tetragonal Sr3Si2 (P4_32_12, #96), (001) face | r2SCAN meta-GGA | surface energy 0.8 J m⁻²